First-principles data

At the PBE level, ZrHfC2 (space group P4/mmm) shows an E_form of -1.0 eV per atom.
At the r2SCAN level, Co2Pt5IrSi8 (space group Cm) (remark: doubtful: it includes the strain energy of another functional's geometry) shows an E_form of -0.7 eV per atom.
According to PET-MAD-S 1.6 (machine-learned potential), MgCd2HgTe4 (space group Amm2) has an E_form of -0.6 eV per atom.
At the RPBE level, Rb4CuSbBr3 (space group P-6m2) shows an E_form of -1.2 eV per atom.
According to vdW-DF-C09, CdHfMoO6 (space group P312) has an E_form of -2.6 eV per atom.
According to vdW-DF2, Hf3Si4N7 (space group Immm) (remark: doubtful: it includes the strain energy of another functional's geometry) has an E_form of -0.4 eV per atom.
According to LDA, Au2Ga2SSe3 (space group P3m1) has an E_form of -0.2 eV per atom.
According to PBEsol, PbSn4S5 (space group I4/mmm) has an E_form of -0.5 eV per atom.
According to r2SCAN, Sc4Al3N7 (space group R3m) has an E_form of -1.8 eV per atom.
At the PBEsol level, Gd2Au2GaBi (space group P-6m2) shows an E_form of -0.7 eV per atom.
At the PBEsol level, CsGeBrI2 (space group P4/mmm) shows an E_form of -1.1 eV per atom.
According to PBE, Ti2CN (space group Cm) (remark: doubtful: it includes the strain energy of another functional's geometry) has an E_form of -1.4 eV per atom.
According to PBE, HoNi4Ge12 (space group Im-3) has an E_form of -0.2 eV per atom.
At the PBE level, HgMgSe2 (space group P3m1) shows an E_form of -0.8 eV per atom.
At the RPBE level, C5Si3 (space group P3m1) (remark: doubtful: it includes the strain energy of another functional's geometry) shows an E_form of 0.5 eV per atom.
According to PET-OMAD-S (machine-learned potential), GeBiSbTe4 (space group I-4m2) has an E_form of 0.0 eV per atom.